CoPtCu2 (space group Cmmm) | LDA (VWN) | DOS near E_F (about ±0.2 eV) 1.239 states/eV per atom | mean magnitude of the group velocity on the Fermi surface 2.496 10⁵ m/s | spin polarization P close to the Fermi level -71.04 % | highest spin moment of any atom 1.788 μ_B
Ti2NbTa2C5 (space group R3m), -0.5% equibiaxial strain in (0001) | DFT-PBE | DOS near E_F (about ±0.2 eV) 0.306 states/eV per atom | energy difference ΔE with respect to the unstrained lattice 1.036 meV/atom | direction-averaged in-plane stress σ_ip (positive for tension) -3.023 GPa
ZrRu2Nb2N5 (space group Imm2), under 15 GPa pressure | DFT-PBEsol | DOS near E_F (about ±0.2 eV) 0.479 states/eV per atom
L10 PtNi (space group P4/mmm), at 16 GPa | AM05 | DOS near E_F (about ±0.2 eV) 1.756 states/eV per atom
In2CoNiBi2 (space group R3m), +1.5% uniaxial strain along [0001] | DFT-PBE | DOS near E_F (about ±0.2 eV) 0.784 states/eV per atom
AlIn3Sb2Bi2 (space group Fmm2), +1% uniaxial strain along [010] | DFT-PBEsol | DOS near E_F (about ±0.2 eV) 0.308 states/eV per atom
MoSi3C4 (space group P3m1), +6.75% shear deformation between [11-20] and [1-100] | GFN1-xTB (tight binding) | DOS near E_F (about ±0.2 eV) 0.405 states/eV per atom | energy difference ΔE with respect to the unstrained lattice 15.08 meV/atom | tangential stress 6.274 GPa
TaNi3 (space group Pmmn), uniaxial strain ε = -1.2% along [010] | DFT-PBE | DOS near E_F (about ±0.2 eV) 0.618 states/eV per atom | energy difference ΔE with respect to the unstrained lattice 1.787 meV/atom | axial stress under uniaxial loading (tensile positive) -3.796 GPa
Ta2TiN3 (space group P-6) | DFT-PBEsol | DOS near E_F (about ±0.2 eV) 0.240 states/eV per atom
CuSn3O4 (space group P4mm), +1.6% (001) biaxial strain, out-of-plane dimension fixed | PBEsol+D3(BJ) | DOS near E_F (about ±0.2 eV) 0.228 states/eV per atom
WZrRuN3 (space group P-6) | DFT-PBEsol | DOS near E_F (about ±0.2 eV) 0.701 states/eV per atom
CoNiCu2 (space group P4mm), -2.4% biaxial strain in the (001) plane | DFT (LDA) | DOS near E_F (about ±0.2 eV) 0.769 states/eV per atom | mean magnitude of the group velocity on the Fermi surface 3.396 10⁵ m/s | spin polarization P close to the Fermi level -42.86 % | highest spin moment of any atom 1.388 μ_B | energy difference ΔE with respect to the unstrained lattice 9.829 meV/atom | direction-averaged in-plane stress σ_ip (positive for tension) -6.499 GPa
PdAuSn8 (space group C222), -0.8% equibiaxial strain in (010) | DFT-PBEsol | DOS near E_F (about ±0.2 eV) 0.383 states/eV per atom | direction-averaged in-plane stress σ_ip (positive for tension) -0.838 GPa
TiSi2 (titanium disilicide) (space group Fm-3m) | DFT (LDA) | DOS near E_F (about ±0.2 eV) 1.053 states/eV per atom | mean magnitude of the group velocity on the Fermi surface 3.537 10⁵ m/s
Rb (space group Fm-3m) | WC | DOS near E_F (about ±0.2 eV) 0.898 states/eV per atom | mean magnitude of the group velocity on the Fermi surface 7.197 10⁵ m/s
WVS4 (space group R3m) | PBE+D3(BJ) | DOS near E_F (about ±0.2 eV) 0.340 states/eV per atom | spin polarization P close to the Fermi level -36.51 % | highest spin moment of any atom 0.643 μ_B